DFT results

Cs2 H6 Pd1 (Fm-3m) by r2SCAN -> energy above the convex hull 0.0 meV/atom, cohesive energy E_c 2.45 eV per atom, calculated density 3.45 g/cm3
Al3 Ca1 Ni1 (Pnma) by r2SCAN -> plasma frequency 3.58 eV, √⟨v_F²⟩ 5.28 ×10⁵ m/s, ρ_0λ product 21.5 ×10⁻¹⁶ Ω m², smallest principal plasma frequency 2.78 eV, maximum plasma frequency 4.71 eV, ρ × λ (best axis) 13.2 ×10⁻¹⁶ Ω m²
Cs2Ni(SO4)2·6H2O (P2_1/c) by r2SCAN+U -> site-projected magnetic moment of Ni 1.74 μ_B
C18H32Cl2N12O4Zn (P-1) by r2SCAN+rVV10 shifted to the HSE06 gap -> n_∞ 1.66, high-frequency dielectric constant 2.77, n(589 nm) 1.69, birefringence Δn at long wavelengths 0.040, birefringence at 589 nm 0.042, ν_d 38
Ba3 Ca1 O9 Tc2 (P-3m1) by HSE06 -> calculated E_g 1.4 eV
Ba3 Zn11 (Immm) by r2SCAN -> bandwidth of hyperbolic dispersion 0.00 eV, average imaginary part of the interband relative permittivity (800–2500 nm) 35
Hg2Co2O2(SO4)2·H2O (Pbcm) by r2SCAN+U -> electron DOS effective mass 0.61 m_e, effective DOS N_c (T = 300 K) 1.2e+19 cm⁻³, energy of the next same-spin conduction band above the lowest conduction band 0.21 eV, hole effective mass m_h* 45 m_e, DOS effective mass m*_DOS (holes) 17 m_e, N_v at 300 K 1.7e+21 cm⁻³
Zr4Si3Sb5 (P-4m2) by r2SCAN -> calculated E_g 0.0 eV
Ba3Au4Al2 (C2/m) by r2SCAN -> 450 nm reflectance 44 %, 550 nm reflectance 50 %, 633 nm reflectance 54 %, 650 nm reflectance 56 %
MgBr2·H2O (Pnma) by r2SCAN+rVV10 -> magnitude of the O quadrupole coupling constant 9.83 MHz, highest pure quadrupole resonance frequency of oxygen 2.75 MHz
Sb3 Te3 Y10 (P-62m) by r2SCAN+rVV10 -> Te 5s electron count per atom (filled states) 1.6, occupied Te 5s band center relative to the Fermi level -12.84 eV, Te 5p electron count per atom (filled states) 4.3, occupied Te 5p band center relative to the Fermi level -4.65 eV
Hf1 Mn1 Zn4 (F-43m) by r2SCAN -> magnitude of the Hf spin magnetic moment with spin-orbit coupling 0.23 μ_B, magnitude of the Mn spin magnetic moment with spin-orbit coupling 3.51 μ_B
Co1 O3 Zn1 (C2/c) by r2SCAN+U -> elastic constant C46 3.6 GPa
K3VBr6 (R-3c) by r2SCAN+U+rVV10 -> m_h* (ab plane) 30 m_e
Cr1 In2 Pd9 (P4/mmm) by r2SCAN -> magnitude of the In quadrupole coupling constant 4.91 MHz, highest pure quadrupole resonance frequency of indium 0.818 MHz
Ga4 La1 Rh1 (Pmma) by r2SCAN -> average net Bader charge per La atom 1.40 e, average net Bader charge per Rh atom -1.11 e, average net Bader charge per Ga atom -0.07 e
Ba2 Ni3 (P-3m1) by r2SCAN+rVV10 -> absorption cross section per unit volume of a small sphere in water from 400 to 700 nm 25 μm²/μm³, absorption cross section per unit volume of a small sphere in water from 700 to 1350 nm 8.2 μm²/μm³
Fe1 Nb1 Pd4 (Cmmm) by r2SCAN -> enthalpy of formation -0.3 eV per atom
Ag1 Br6 Mo1 (R-3) by r2SCAN+U+rVV10 -> calculated E_g 0.0 eV
ordered CsBr0.4Cl0.6 (C2/m) by r2SCAN+rVV10 shifted to the HSE06 gap -> RI at 589 nm (along b) 1.61, principal index of refraction at λ = 589 nm with vibration direction 52° from c 1.62, refractive index n at 15° from [100] (λ = 589 nm) 1.63
C28H26CuN4O6 (P-1) by r2SCAN+rVV10 -> fully spin-polarised energy range at the top of the valence band 0.79 eV, opposite-spin CBM relative to the overall CBM 0.79 eV
Ba1 Ir2 (P6/mmm) by r2SCAN -> EFG V_zz (Ba) -18.6 ×10²¹ V/m², η_Q(Ba) 0.03, magnitude of the Ba quadrupole coupling constant 106 MHz, highest pure quadrupole resonance frequency of barium 53.0 MHz
Ag1 Al1 Ti1 (Imma) by r2SCAN -> average net Bader charge per Ti atom 1.12 e, average net Bader charge per Ag atom -1.68 e, average net Bader charge per Al atom 0.56 e
YPt5Ge2 (Immm) by r2SCAN -> ρ × λ (worst axis) 22.7 ×10⁻¹⁶ Ω m²